DFT results

MACE-MPA-0 (machine-learned potential) gives a neutral W vacancy in Ta2NbWC4 [P3m1] (32-atom cell, from the pure elements) an E_f of 3.07 eV.

DFT (LDA) predicts that neutral hydrogen at an interstitial site in Ge2SiC3 [Cm] (36-site supercell) has a calculated widest band gap in the vicinity of the Fermi level of 0.302 eV and a calculated HOMO-LUMO energy gap ΔE_HL of 0.000 eV.

DFT-PBEsol predicts that the (11-20) facet of cadmoselite (cadmium selenide) (film 4.3 angstroms in thickness) has a conduction band minimum below the vacuum level of 3.75 eV. In experiments on CdSe (P63mc), the electron affinity is 4.95 eV (approximate value).

DFT (LDA) gives a neutral titanium-on-vanadium antisite defect in VTiO3 [R3c] (40-site supercell) a M_tot per cell of 1 μB and a maximum local spin moment of 1.101 μB.

DFT (LDA) gives MgSiP2 (magnesium silicon phosphide) [R-3m] (remark: doubtful: it includes the strain energy of another functional's geometry) a ΔH_f of -0.27 eV per atom.

Stillinger-Weber (force field) predicts that a (010)-oriented Zn2Hg3SeTe4 surface [Cm] (film 9.0 angstroms in thickness) has a γ_surf of 0.53 J/m2.

DFT-PBE predicts that a (110)-oriented chalcopyrite zinc germanium phosphide surface [I-42d] (film 7.8 angstroms in thickness) has an average nearest-neighbour interatomic distance of 2.321 Å, a film thickness (nucleus to nucleus) of 6.502 Å and a shortest interatomic distance of 2.245 Å.

DFT-PBE predicts that Al2Ga2Sb3As [P3m1] (remark: doubtful: the gap is so narrow that the bands may be inverted) has a conduction-band effective mass of 0.14 m₀.

DFT (LDA) gives a two-dimensional crystal of GeCrTe3 a maximum local spin moment of 2.999 μB.

DFT-PBE predicts that a (10-10)-oriented ZrSiC2 surface [P6_3mc] (film 8.5 angstroms in thickness) has a VBM depth below vacuum of 3.10 eV.

PBEsol+D3 predicts that a (010)-oriented ordered Sn0.5Si0.5O2 surface [Cmmm] (film 6.5 angstroms in thickness) (remark: doubtful: it includes the strain energy of another functional's geometry) has a γ_surf of 1.34 J/m2.

DFT-r2SCAN gives La2AlGaO6 [R-3] (remark: doubtful: it includes the strain energy of another functional's geometry) a ΔH_f of -3.35 eV per atom.

r²SCAN+rVV10 gives a two-dimensional crystal of beta-zirconium nitride chloride (2-layer-thick film) a conduction-band effective mass of 0.54 m₀.

DFT-PBE predicts that Nb4SiCN2 [I4/mmm] has a near-Fermi-level density of states (DOS, window half-width ≈ 0.4 eV) of 0.539 states/eV per atom.

WC predicts that ordered Zn0.25Cd0.75O [P-43m] has a bulk modulus of 119 GPa.

HSE06@PBE gives a (010) film of HfZrO4 (about 10 Å thick (on the ordered crystal's own axes)) a conduction band minimum below the vacuum level of 3.09 eV.